Calculated properties

Within DFT-PBE, GaAl2PAs2 (Imm2) is found to have a ΔHf of -0.47 eV atom⁻¹.
hexagonal MnCa4S5 (P-6m2, hexagonal) was studied in DFT-PBEsol, where its magnetization M equals 0.50 μB per atom.